[r2SCAN+rVV10] free-standing (1̄11) slab of monoclinic (P21/c) Hf₀.₅Zr₀.₅O₂ with 6 cation layers, Hf and Zr in alternate planes, with 2 H2O taken up on each face, doped with 1 La for Hf and 1 interstitial H per 44 Å² cell, dopants in the middle layers (remark: not checked against measurements): average ECN of La = 6.7, average nearest-neighbor bond length of La = 2.366 Å, average atoms-in-molecules (AIM) charge on lanthanum = 2.14 e, shortest d(La–H) = 3.84 Å, mean per-bond change in bond vector at large distances from the dopants = 0.05 Å